{"formula": "amorphous TiO2 with 4.1 OH per nm², carrying the product of O-H* + MoF6 → O-MoF5* + HF (with that O pulled off the surface in the product's settled form)", "case": "reaction MoOF5* + H2 → MoHOF4* + HF, 1.46 nm² cell, gas at 10 Pa", "xc": "transition-state theory on r2SCAN+rVV10", "remark": "not checked against measurements; one patch of a glass that a learned potential made; the precursor's own reaction is doubtful; the reference surface relaxed to a lower form; the surface rearranged as it relaxed", "log10 of the reverse rate constant in s⁻¹ (250 °C)": 9.3, "Arrhenius activation energy of desorption of the gaseous product (250 °C) [eV]": 0.46, "log10 of the prefactor of desorption of the gaseous product in s⁻¹ (250 °C)": 16.0, "log10 of the rate constant of desorption of the gaseous product in s⁻¹ (250 °C)": 11.5, "log10 of the reaction probability per collision (250 °C)": -17.7}
{"formula": "H-passivated Si(100)-2×1 with each dimer atom bonded to one H", "case": "(dimethylamino)trimethylsilane adsorbed, simulation cell cross-section 1.18 nm²", "xc": "transition-state theory on ωB97M-V//r2SCAN+rVV10", "remark": "not checked against measurements", "log10 of the rate constant of molecular desorption in s⁻¹ (150 °C)": 11.9, "log10 of the rate constant of molecular desorption in s⁻¹ (250 °C)": 12.8}